DFT results

crystal	symmetry	system	theory	result
Pt2Ga3	P-3m1	-	PBEsol	DOS near EF (about ±0.2 eV) 0.228 states/eV per atom; Drude plasma energy ħω_p averaged over directions 5.182 eV; bare in-plane plasma frequency ωp,ab 5.667 eV; ħω_p,c 4.042 eV; direction-averaged ρλ 16.77 10⁻¹⁶ Ω m²; basal-plane resistivity scaling figure of merit (ρ0λ) 14.44 10⁻¹⁶ Ω m²
Zr4CN3	P4/mmm	-	WC	DOS near EF (about ±0.2 eV) 0.315 states/eV per atom
D022 TaGa3	-	+2.4% biaxial strain parallel to (001), zero out-of-plane strain	PBEsol+SOC	DOS near EF (about ±0.2 eV) 0.232 states/eV per atom
face-centered cubic Re	-	-	PBEsol	DOS near EF (about ±0.2 eV) 0.837 states/eV per atom; mean Fermi speed 7.428 10⁵ m/s; Drude plasma energy ħω_p averaged over directions 9.672 eV; direction-averaged ρλ 4.444 10⁻¹⁶ Ω m²; energy relative to hcp 67.38 meV/atom